compound; symmetry; system; method; remark; result
CuGe; P6₃/mmc, No. 194; -; DFT (r2SCAN); -; near-Fermi-level density of states (DOS, window half-width ≈ 0.4 eV) 0.312 states/eV per atom
ordered Mg₀.₅Zn₀.₅Te₀.₁₂₅S₀.₁₂₅Se₀.₇₅; Cm, No. 8; -; SevenNet-0 (machine-learned potential); -; "Hill-averaged shear modulus GH 18.42 GPa; polycrystalline Young's modulus (Hill) 49.16 GPa; highest zone-center phonon frequency of the computed cell 306.8 cm-1; Mg₂Zn₂SSe₃–Mg₂Zn₂TeSe₃ mixing energy (R3m endmembers as reference) 0.090 meV atom⁻¹; ν (Hill average) 0.335; polycrystalline longitudinal sound velocity 4.285 km s⁻¹"
W₃IrPtAl₃; P3, No. 143; -; hybrid DFT (HSE06); -; volume per atom 15.2 Å3/atom
normal spinel nickel aluminate; -; Co on the Ni site, 12.5% Co; DFT (PBEsol); doubtful: the cells may differ in a second way, such as a distortion that only some of them made, so their differences needn't come from the stated change; near-Fermi-level density of states (DOS, window half-width ≈ 0.4 eV) 0.429 states/eV per atom